{"formula": "Sn5InO3F3Br3", "sg": "P1", "case": "far pair", "xc": "PET-OMat-S (machine-learned potential)", "pair interaction energy E_int (negative values indicate attraction) [eV]": -0.076}
{"formula": "Fe9AlSi6", "sg": "P1", "case": "middle pair", "xc": "GGA-PBEsol", "remark": "doubtful: the reference from which the result counts may be unsound", "pair interaction energy E_int (negative values indicate attraction) [eV]": 0.930}
{"formula": "Ga2Al22Hf9Sc3", "sg": "P1", "case": "middle pair", "xc": "SevenNet-l3i5 (machine-learned potential)", "remark": "doubtful: the cells may differ in a second way, such as a distortion that only some of them made, so their differences needn't come from the stated change", "pair interaction energy E_int (negative values indicate attraction) [eV]": 0.013}
{"formula": "Zn11CdS2Se10", "sg": "P1", "case": "middle pair", "xc": "HISS", "remark": "doubtful: it includes the strain energy of another functional's geometry", "pair interaction energy E_int (negative values indicate attraction) [eV]": -0.106}
{"formula": "GaAl11Cu6Ir6", "sg": "P1", "case": "close pair", "xc": "HSE", "remark": "doubtful: it includes the strain energy of another functional's geometry", "pair interaction energy E_int (negative values indicate attraction) [eV]": -0.152}
{"formula": "Cr9Li2Si16", "sg": "P1", "case": "close pair", "xc": "GAM", "remark": "doubtful: it includes the strain energy of another functional's geometry", "pair interaction energy E_int (negative values indicate attraction) [eV]": 0.189}
{"formula": "Ti5NbNi6Ag3", "sg": "Cm", "case": "far pair", "xc": "r²SCAN", "remark": "doubtful: it includes the strain energy of another functional's geometry", "pair interaction energy E_int (negative values indicate attraction) [eV]": -0.019}
{"formula": "Ba6Cu3Al2Ga19", "sg": "C2", "case": "middle pair", "xc": "HSE12s", "remark": "doubtful: it includes the strain energy of another functional's geometry", "pair interaction energy E_int (negative values indicate attraction) [eV]": 0.006}
{"formula": "Mo11HfGe4", "sg": "Immm", "case": "close pair", "xc": "HSE12", "remark": "doubtful: it includes the strain energy of another functional's geometry", "pair interaction energy E_int (negative values indicate attraction) [eV]": 0.483}
{"formula": "In6ReSe7", "sg": "P1", "case": "middle pair", "xc": "HISS", "remark": "doubtful: it includes the strain energy of another functional's geometry", "pair interaction energy E_int (negative values indicate attraction) [eV]": 0.306}
{"formula": "BiMg7Te8", "sg": "P-4m2", "case": "far pair", "xc": "DFT-LDA", "remark": "doubtful: it includes the strain energy of another functional's geometry", "pair interaction energy E_int (negative values indicate attraction) [eV]": -0.290}
{"formula": "NbSi7N8O4", "sg": "P1", "case": "middle pair", "xc": "BEEF-vdW", "remark": "doubtful: it includes the strain energy of another functional's geometry", "pair interaction energy E_int (negative values indicate attraction) [eV]": -0.366}
{"formula": "Y9Cu2Pd22Au3", "sg": "P1", "case": "close pair", "xc": "HSE", "remark": "doubtful: it includes the strain energy of another functional's geometry", "pair interaction energy E_int (negative values indicate attraction) [eV]": 0.084}
{"formula": "Mo6SrPS7", "sg": "P1", "case": "middle pair", "xc": "GGA-PBEsol", "remark": "doubtful: the cell, or its vacuum, may be too small for this result", "pair interaction energy E_int (negative values indicate attraction) [eV]": -0.829}
{"formula": "Co7CrTa4", "sg": "C2", "case": "middle pair", "xc": "r²SCAN", "remark": "doubtful: it includes the strain energy of another functional's geometry", "pair interaction energy E_int (negative values indicate attraction) [eV]": 0.130}
{"formula": "In4Ga4Te7I", "sg": "Cm", "case": "close pair", "xc": "MS0", "remark": "doubtful: it includes the strain energy of another functional's geometry", "pair interaction energy E_int (negative values indicate attraction) [eV]": 0.198}